We ran r²SCAN on Mo<sub>Ge</sub> in alpha-quartz GeO<sub>2</sub> (remark: the spin is unsure) and found that its unpaired electron count at charge +2 is 0.0, its unpaired electron count at charge +1 is 1, its unpaired electron count at charge 0 is 2, its μ_Mo in the PAW sphere at defect charge state q = +1 is 0.78 μB and its μ_Mo in the PAW sphere at defect charge state q = 0 is 1.60 μB.
We ran r²SCAN on Mn<sub>Si</sub> in c-Si and found that its unpaired electron count at charge +1 is 2, its unpaired electron count at charge 0 is 3, its unpaired electron count at charge -1 is 4, its μ_Mn in the PAW sphere at defect charge state q = +1 is 3.21 μB, its μ_Mn in the PAW sphere at defect charge state q = 0 is 3.43 μB and its μ_Mn in the PAW sphere at defect charge state q = -1 is 3.61 μB.
We ran r²SCAN on B<sub>Ta</sub> in LiNbO3-type LiTaO<sub>3</sub> and found that its unpaired electron count at charge +4 is 0.0, its unpaired electron count at charge +3 is 1, its unpaired electron count at charge +2 is 0.0 and its unpaired electron count at charge -2 is 0.0.
When Hf<sub>Sc</sub> in ordered Sc<sub>0.125</sub>Al<sub>0.875</sub>N (space group Cm, no. 8) (atomically ordered alloy) is calculated with r²SCAN, the unpaired electron count at charge +1 is 0.0 and the unpaired electron count at charge 0 is 1.
We ran r2SCAN+rVV10 on Cr<sub>i</sub> in 2H-WSe<sub>2</sub> (remark: a lower state may be missing) and found that its unpaired electron count at charge +2 is 4, its unpaired electron count at charge +1 is 5, its μ_Cr in the PAW sphere at defect charge state q = +2 is 3.38 μB and its μ_Cr in the PAW sphere at defect charge state q = +1 is 3.71 μB.
We ran r2SCAN+rVV10 on P<sub>S</sub> in 1T-HfS<sub>2</sub> (space group P-3m1, no. 164) and found that its unpaired electron count at charge +3 is 0.0, its unpaired electron count at charge +1 is 0.0, its unpaired electron count at charge 0 is 1 and its unpaired electron count at charge -1 is 0.0.
When Pt<sub>i</sub> in ZrO<sub>2</sub> (space group Pca2<sub>1</sub>, no. 29) is calculated with r²SCAN (remark: the spin is unsure; a lower state may be missing), the unpaired electron count at charge +5 is 1, the unpaired electron count at charge +4 is 0.0, the unpaired electron count at charge +2 is 0.0, the unpaired electron count at charge 0 is 0.0 and the unpaired electron count at charge -4 is 0.0.
We ran r²SCAN on H on Ge's site in diamond-cubic Ge (space group Fd-3m) and found that its unpaired electron count at charge -1 is 0.0, its unpaired electron count at charge -2 is 1 and its unpaired electron count at charge -3 is 0.0.
When Cu<sub>Sr</sub> in cubic SrTiO<sub>3</sub> is calculated with r²SCAN (remark: the spin is unsure), the unpaired electron count at charge +1 is 0.0, the unpaired electron count at charge 0 is 1, the unpaired electron count at charge -1 is 0.0 and the μ_Cu in the PAW sphere at defect charge state q = 0 is 0.58 μB.
When Cu<sub>Al</sub> in alpha-Al<sub>2</sub>O<sub>3</sub> (space group R-3c, no. 167) is calculated with r²SCAN (remark: the spin is unsure), the unpaired electron count at charge +2 is 0.0, the unpaired electron count at charge +1 is 1, the unpaired electron count at charge 0 is 2, the unpaired electron count at charge -1 is 1, the unpaired electron count at charge -2 is 0.0 and the μ_Cu in the PAW sphere at defect charge state q = +1 is 0.50 μB.
We ran r²SCAN on interstitial Si in cubic BAs (space group F-43m) (remark: the spin is unsure; a lower state may be missing) and found that its unpaired electron count at charge +2 is 0.0, its unpaired electron count at charge 0 is 0.0, its unpaired electron count at charge -1 is 1 and its μ_Si in the PAW sphere at defect charge state q = -1 is -0.01 μB.
When Sb<sub>Se</sub> in cristobalite-like GeSe<sub>2</sub> (space group I-42d, no. 122) is calculated with r2SCAN+rVV10, the unpaired electron count at charge +1 is 0.0, the unpaired electron count at charge 0 is 1, the unpaired electron count at charge -1 is 0.0 and the μ_Sb in the PAW sphere at defect charge state q = 0 is 0.32 μB.
We ran r²SCAN on As<sub>i</sub> in alpha-Si<sub>3</sub>N<sub>4</sub> (space group P31c, no. 159) (remark: the spin is unsure; a lower state may be missing) and found that its unpaired electron count at charge +3 is 0.0, its unpaired electron count at charge +2 is 1, its unpaired electron count at charge +1 is 0.0, its unpaired electron count at charge 0 is 1, its unpaired electron count at charge -1 is 0.0 and its unpaired electron count at charge -2 is 1.
We ran r²SCAN on Ta on B's site in Al7BN8 (space group Cm) (an ordered alloy) (remark: the spin is unsure) and found that its unpaired electron count at charge +2 is 0.0, its unpaired electron count at charge +1 is 1, its unpaired electron count at charge 0 is 2, its unpaired electron count at charge -1 is 3, its μ_Ta in the PAW sphere at defect charge state q = +1 is 0.63 μB and its μ_Ta in the PAW sphere at defect charge state q = 0 is 1.21 μB.
When Ce on Zn's site in ZnInGaO4 (space group R3m) is calculated with r²SCAN, the unpaired electron count at charge +2 is 0.0 and the unpaired electron count at charge +1 is 1.
We ran r2SCAN+rVV10 on Sb<sub>S</sub> in wurtzite CdS (space group P6<sub>3</sub>mc, no. 186) (remark: the spin is unsure) and found that its unpaired electron count at charge +3 is 0.0, its unpaired electron count at charge 0 is 1 and its unpaired electron count at charge -1 is 0.0.